formula & case & functional & remark & standard deviation of the full EPR spectrum due to In, Ga and H hyperfine splittings [mT] & standard deviation of the complete electron paramagnetic resonance line shape from hyperfine coupling to all indium, gallium and hydrogen nuclei but the single largest contributor [mT] & effective fraction of the ~170-atom cell over which the spin is delocalised (participation ratio) \\
\hline
a-InGaZnO$_4$ cooled at a rate of 3 × 10¹² K/s & O vacancy holding one H (charge 0; as H on metal; the missing O was bonded to 1 In, 1 Ga and 1 Zn; nearest metals Zn at 1.7 Å, In at 2.0 Å, Ga at 2.4 Å, Ga at 3.4 Å and Ga at 3.6 Å) & LAK on r2SCAN geometries & not checked against measurements; a learned potential made the glass; this form is never the stable one in HSE06 & 232.9 & 30.0 & 0.052 \\